Relaxed structures from a DFT study of Ni substituting for Al at the Σ5 (310)[001] symmetric tilt grain boundary in θ-CuAl2

They can include metastable forms and reference structures, such as a clean host or a free molecule. Learned potentials proposed many of the starting structures, and made any amorphous part.

A bicrystal and its third vector (Al111Cu56Ni), relaxed in r2SCAN:
168
Lattice="9.5995 0 0 -2.3999 9.4891 0 0 0 26.6022" pbc="T T T"
Cu 1.186 1.053 0.001
Cu 3.592 1.053 0.001
Cu 5.987 1.058 0.001
Cu 8.392 1.056 0.001
Al -0.012 3.389 0.001
Al 4.791 3.392 0.001
Al 2.395 5.213 0.001
Al 7.188 5.233 0.001
Al -0.003 6.382 0.001
Al 4.788 6.39 0.001
Al 2.393 8.302 0.001
Al 7.181 8.3 0.001
Al -0.01 8.801 1.516
Al 4.787 8.805 1.521
Al 2.391 2.549 1.644
Al 7.191 2.55 1.646
Cu -1.183 4.743 1.984
Cu 1.163 4.742 1.987
Cu 3.616 4.741 1.992
Cu 5.963 4.738 1.988
Al -0.011 0.725 2.249
Al 4.787 0.725 2.249
Al 2.392 6.944 2.27
Al 7.183 6.943 2.272
Al -0.014 3.115 3.512
Al 4.786 3.112 3.517
Al -0.011 6.296 3.622
Al 4.79 6.293 3.626
Cu -1.208 8.554 3.788
Cu 1.184 8.557 3.791
Cu 3.591 8.554 3.797
Cu 5.982 8.555 3.794
Al 2.39 1.297 4.082
Al 7.185 1.298 4.08
Al 2.389 4.503 4.218
Al 7.188 4.501 4.215
Al 2.385 6.93 5.392
Al 7.184 6.932 5.389
Al -0.014 0.594 5.46
Al 4.788 0.593 5.469
Cu 1.19 2.833 5.725
Cu 3.586 2.833 5.735
Cu 5.988 2.833 5.732
Cu 8.384 2.832 5.725
Al -0.012 5.077 6.012
Al 4.785 5.079 6.013
Al -0.013 8.291 6.052
Al 4.787 8.283 6.062
Al 2.39 1.197 7.286
Al 7.181 1.195 7.284
Al 2.384 4.413 7.349
Al 7.185 4.412 7.345
Cu 3.587 6.648 7.639
Cu 5.982 6.644 7.635
Cu -1.214 6.659 7.621
Cu 1.185 6.662 7.627
Al 2.387 8.897 7.884
Al 7.182 8.889 7.865
Al -0.013 2.558 7.951
Al 4.788 2.567 7.969
Al -0.018 4.988 9.126
Al 4.784 4.984 9.193
Al -0.016 8.193 9.26
Al 4.785 8.194 9.268
Cu 1.187 0.927 9.524
Cu 8.382 0.932 9.522
Cu 3.58 0.941 9.557
Cu 5.989 0.943 9.554
Al 2.392 3.196 9.73
Al 7.172 3.201 9.726
Al 2.404 6.341 9.863
Al 7.166 6.341 9.859
Al -0.016 2.532 11.035
Al 4.784 2.567 11.044
Al 7.184 8.745 11.055
Al 2.385 8.76 11.065
Cu 1.211 4.728 11.343
Cu 8.351 4.726 11.343
Cu 3.574 4.719 11.466
Cu 5.989 4.721 11.463
Al -0.024 6.906 11.68
Al 4.784 6.9 11.69
Al 2.35 0.639 11.79
Al 7.218 0.634 11.787
Al 4.789 1.102 13.302
Al -0.015 1.184 13.302
Al 2.442 3.128 13.302
Al 7.116 3.128 13.302
Ni 4.781 3.447 13.302
Al -0.02 4.15 13.302
Al 2.388 6.097 13.302
Al 7.175 6.095 13.302
Cu -1.228 8.411 13.302
Cu 1.18 8.409 13.302
Cu 3.585 8.408 13.302
Cu 5.993 8.411 13.302
Al 2.35 0.639 14.814
Al 7.218 0.634 14.817
Al -0.024 6.906 14.924
Al 4.784 6.899 14.914
Cu 3.574 4.719 15.138
Cu 5.989 4.721 15.141
Cu 1.211 4.728 15.262
Cu 8.351 4.726 15.261
Al 7.184 8.745 15.549
Al 2.385 8.76 15.539
Al -0.016 2.532 15.569
Al 4.784 2.567 15.56
Al 2.404 6.341 16.742
Al 7.166 6.341 16.745
Al 2.392 3.196 16.874
Al 7.172 3.201 16.878
Cu 3.58 0.941 17.047
Cu 5.989 0.943 17.05
Cu 1.187 0.927 17.08
Cu 8.382 0.932 17.082
Al -0.016 8.193 17.344
Al 4.785 8.194 17.336
Al 4.784 4.984 17.411
Al -0.018 4.988 17.478
Al 4.788 2.566 18.635
Al -0.013 2.558 18.653
Al 2.387 8.897 18.72
Al 7.182 8.889 18.739
Cu 3.587 6.648 18.965
Cu 5.982 6.644 18.969
Cu -1.214 6.659 18.983
Cu 1.185 6.662 18.978
Al 2.39 1.197 19.319
Al 7.181 1.195 19.32
Al 2.384 4.413 19.255
Al 7.185 4.412 19.259
Al 4.787 8.283 20.542
Al -0.012 5.077 20.592
Al 4.785 5.079 20.591
Al -0.013 8.291 20.552
Cu 1.19 2.833 20.879
Cu 3.586 2.833 20.869
Cu 5.988 2.833 20.872
Cu 8.384 2.832 20.879
Al -0.014 0.594 21.144
Al 4.788 0.593 21.135
Al 2.385 6.93 21.212
Al 7.184 6.931 21.215
Al 2.389 4.503 22.386
Al 7.188 4.501 22.389
Al 2.39 1.297 22.522
Al 7.185 1.298 22.524
Cu -1.208 8.553 22.816
Cu 1.184 8.557 22.813
Cu 3.591 8.554 22.807
Cu 5.982 8.555 22.811
Al -0.011 6.296 22.982
Al 4.79 6.293 22.978
Al -0.014 3.115 23.092
Al 4.786 3.112 23.087
Al 2.392 6.944 24.334
Al 7.183 6.943 24.333
Al -0.011 0.725 24.355
Al 4.787 0.725 24.355
Cu -1.183 4.743 24.62
Cu 1.163 4.742 24.617
Cu 3.616 4.741 24.612
Cu 5.963 4.738 24.616
Al 2.391 2.549 24.96
Al 7.191 2.55 24.958
Al -0.01 8.801 25.088
Al 4.787 8.805 25.083

A bicrystal and its third vector (Al55Cu28Ni), relaxed in r2SCAN:
84
Lattice="4.7997 0 0 2.3999 9.4891 0.0002 -0.0001 0.0005 26.4359" pbc="T T T"
Cu 1.195 1.055 0.002
Cu 3.6 1.055 0.002
Al 4.797 3.389 0.001
Al 2.397 5.235 0.002
Al 4.797 6.385 0.001
Al 2.397 8.304 0.002
Al 4.797 8.799 1.513
Al 2.397 2.554 1.639
Cu 3.625 4.744 1.983
Cu 5.97 4.744 1.983
Al 4.797 0.726 2.246
Al 2.397 6.945 2.268
Al 4.797 3.115 3.502
Al 4.797 6.301 3.616
Cu 3.601 8.556 3.788
Cu 5.993 8.556 3.788
Al 2.397 1.298 4.069
Al 2.397 4.51 4.205
Al 4.797 0.605 5.448
Al 2.397 6.932 5.389
Cu 1.2 2.842 5.714
Cu 3.594 2.842 5.714
Al 4.797 5.085 6.008
Al 4.797 8.288 6.05
Al 2.397 1.202 7.257
Al 2.397 4.426 7.326
Cu 3.598 6.658 7.63
Cu 5.996 6.658 7.63
Al 2.397 8.901 7.849
Al 4.797 2.582 7.935
Al 4.797 4.997 9.165
Al 4.797 8.223 9.227
Cu 1.199 0.96 9.501
Cu 3.595 0.96 9.5
Al 2.397 3.223 9.705
Al 2.397 6.314 9.866
Al 4.797 2.58 10.971
Al 2.397 8.748 10.976
Cu 1.205 4.718 11.424
Cu 3.589 4.718 11.424
Al 4.797 6.897 11.624
Al 2.397 0.578 11.702
Al 4.797 1.089 13.22
Al 2.396 3.2 13.22
Ni 4.796 3.394 13.22
Al 2.397 6.143 13.219
Cu 3.592 8.406 13.22
Cu 6.002 8.406 13.22
Al 2.397 0.578 14.738
Al 4.797 6.897 14.816
Cu 1.205 4.719 15.015
Cu 3.589 4.719 15.015
Al 4.797 2.581 15.468
Al 2.397 8.749 15.463
Al 2.397 6.315 16.573
Al 2.397 3.224 16.734
Cu 1.199 0.961 16.939
Cu 3.596 0.961 16.939
Al 4.797 8.223 17.212
Al 4.797 4.998 17.274
Al 4.798 2.583 18.504
Al 2.398 8.902 18.59
Cu 3.598 6.659 18.809
Cu 5.996 6.659 18.809
Al 2.398 4.427 19.113
Al 2.398 1.203 19.182
Al 4.798 5.086 20.431
Al 4.797 8.289 20.389
Cu 1.201 2.843 20.726
Cu 3.595 2.843 20.726
Al 4.798 0.606 20.992
Al 2.398 6.933 21.05
Al 2.398 4.512 22.234
Al 2.398 1.299 22.37
Cu 3.601 8.558 22.651
Cu 5.994 8.558 22.651
Al 4.797 6.302 22.823
Al 4.797 3.116 22.937
Al 4.797 0.728 24.193
Al 2.397 6.946 24.171
Cu 3.624 4.746 24.456
Cu 5.97 4.746 24.456
Al 2.397 2.556 24.8
Al 4.797 8.801 24.926
